PBEsol gives the band of the rock of SiH2 bonded to Cl and Ge (one mode per cell) at the reacting site after the step SiH2Cl2(g) → SiH2Cl* + Cl* (at the two atoms of one dimer (bare Si and bare Ge)) on Si(001)-(2×1) surface terminated with hydrogen except at the reaction site (cell area 2.4 nm²) (remark: the product may have lower forms) a ν̃_harm of 442 cm⁻¹.
rev-vdW-DF2 gives the band of the Hf-O stretch of OH bonded to Hf (mixed with the motion of the slab's own bonds; the highest in wavenumber of 3 such; one mode per cell) at the reacting site before the step Hf-O-H* + ZrCl4 → Hf-O-ZrCl3* + HCl (earlier: HfCl4 binds at O-H and loses Cl as HCl, then H2O replaces the grafted group's Cl with OH, releasing HCl (three times)) on Q³ α-cristobalite SiO$_{2}$(101) surface (4.9 SiOH nm⁻²) (cell area 1.6 nm²) (remark: such values missed their lab check in r2SCAN+rVV10; less sure, as it couples to atoms that were held) a ν̃_harm of 682 cm⁻¹.
PBEsol predicts that the band of the wag of NH2 bonded to Hf and Si (mixed with the Si-N stretch of NH2 bonded to Hf and Si; the lower in wavenumber of 2 such; one mode per cell) at the reacting site after the step N-H* + Hf(OMe)4 → N-Hf(OMe)3* + MeOH on β-Si$_{3}$N$_{4}$(0001) with NH$_{2}$ and NH coverages of 6.0 and 6.0 nm⁻² (cell area 1.5 nm²) (remark: such values missed their lab check in r2SCAN+rVV10; the product may have lower forms) has a ν̃_harm of 769 cm⁻¹.
r2SCAN gives a nitrogen dopant on a phosphorus site in cubic indium phosphide in F$\bar{4}$3m (charge 0, Td symmetry, local vibrational mode: the only one, 3-fold degenerate) a ν$_{harm}$ of 435 cm⁻¹, a harmonic frequency calculated in the 64-atom host supercell with one k-point of 440 cm⁻¹ and a harmonic vibrational frequency with the defect's ¹⁴N replaced by ¹⁵N of 421 cm⁻¹.